Calculations on the recoil ejection of SiH2 from the surface of HBr-modified Si(100) (5.1 HBr nm⁻² added to the bare p(2×2) buckled-dimer surface) (SiH<sub>2</sub> with 2 Si-Si bonds to the surface given 6.18 eV of translational energy straight out along the normal, its Si starting 2.05 Å under the highest atom, single run in a 1.18 nm² cell at 0 K) with r²SCAN molecular dynamics yield a potential energy gained by the system at time 8.63 fs of 0.94 eV, a potential energy gained by the system at time 18.73 fs of 2.62 eV, a potential energy gained by the system at time 31.42 fs of 4.06 eV, a potential energy gained by the system at time 48.87 fs of 4.98 eV, a potential energy gained by the system at time 75.27 fs of 5.29 eV and a potential energy gained by the system at time 106.07 fs of 5.13 eV.

Calculations on the recoil ejection of Si(CH3) from the surface of α-cristobalite SiO2(101) with 4.9 Si-CH3 per nm² (27.35 eV center-of-mass recoil of Si(CH<sub>3</sub>) along the outward normal, with its Si atom 2.42 Å below the highest atom and 3 Si-O bonds to the substrate, cell area 1.63 nm², T = 0 K, one trajectory) with r²SCAN molecular dynamics yield a potential energy gained by the system at time 259.41 fs of 16.84 eV and a potential energy gained by the system at time 302.91 fs of 16.36 eV.

Calculations on the recoil ejection of Ru from the surface of bare Ru(10-10) (kick 50° from the outward normal at a random open azimuth to the Ru atom, which has 8 Ru-Ru bonds to the surface and is outermost, 0.92 nm² cell at 0 K, one trajectory after a recoil of 17.2 eV) with r²SCAN molecular dynamics yield a potential energy gained by the system at time 14.08 fs of 1.44 eV, a potential energy gained by the system at time 29.16 fs of 2.53 eV, a potential energy gained by the system at time 42.95 fs of 3.06 eV, a potential energy gained by the system at time 58.91 fs of 4.06 eV, a potential energy gained by the system at time 77.38 fs of 4.99 eV and a potential energy gained by the system at time 100.45 fs of 5.74 eV.